First-principles data

The (010) surface plane of rhombohedral SnGeSeTe (space group R3m, #160) (6.3 Å thin film) was studied in HISS, where its theoretical lowest direct band-gap energy E$_{dir}$ equals 0.879 eV.

tetragonal Ni$_{15}$CoMn$_{4}$ (space group P4/mmm, #123) was studied in LDA (remark: doubtful: it includes the strain energy of another functional's geometry), where its formation energy per atom equals 0.02 eV/atom.

A tantalum-for-tungsten substitution in trigonal WH (space group P$\bar{3}$m1, #164) (sublattice concentration 1/18) was studied in HSE06, where its substitution energy E$_{sub}$ equals -0.40 eV.

orthorhombic AuNb$_{3}$Ta$_{2}$ (space group Cmmm, #65) was studied in HSE06, where its formation energy per atom equals -0.03 eV/atom.

A neutral Ca vacancy in a sheet of Sr2CaI6 (45-atom cell) was studied in HSE06, where its out-of-plane distance between the outermost atoms equals 4.783 Å, its average outward displacement of the defect's nearest neighbors equals -0.078 Å and its maximum host-atom displacement Δr$_{max}$ equals 0.666 Å.

Bi substituting for Pt in Pt3In2 (space group P63/mmc) (1 in 24) was studied in PBEsol, where its DOS near E$_{F}$ (about ±0.4 eV) equals 0.288 states/eV per atom.

Within HSE06, cubic U$_{3}$BaK$_{4}$O$_{12}$ (space group Im$\bar{3}$m, #229) is found to have a theoretical maximum gap around the Fermi energy of 3.901 eV and a theoretical HOMO-LUMO gap of 3.901 eV.

Within rVV10, a freestanding sheet of trigonal Hf$_{3}$S$_{5}$Te (space group P31m, #157) (4-layer) (remark: doubtful) is found to have an E$_{vac}$ − E$_{CBM}$ of 5.08 eV.

The (111) surface of Na2PdH6 (space group Fm-3m) (16.7 Å film) was studied in r²SCAN-L, where its E$_{vac}$ − E$_{CBM}$ equals 2.60 eV.

The (100) surface plane of orthorhombic GaPd$_{2}$Ba (space group Pmmn, #59) (8.7 Å thin film) was studied in PBEsol, where its DOS near E$_{F}$ (about ±0.2 eV) equals 0.417 states/eV per atom.

The (001) surface plane of tetragonal CrHf$_{2}$N$_{3}$ (space group I4/mmm, #139) (13.1 Å thin film) was studied in r²SCAN+rVV10, where its work function Φ equals 2.22 eV.

The neutral gallium vacancy (site 2 of 5) in orthorhombic ordered Ga$_{0.875}$Al$_{0.125}$Sb (space group Pmm2, #25) (32-atom supercell, referenced to the pure elements) was studied in r²SCAN, where its formation energy E$_{f}$ equals 2.44 eV.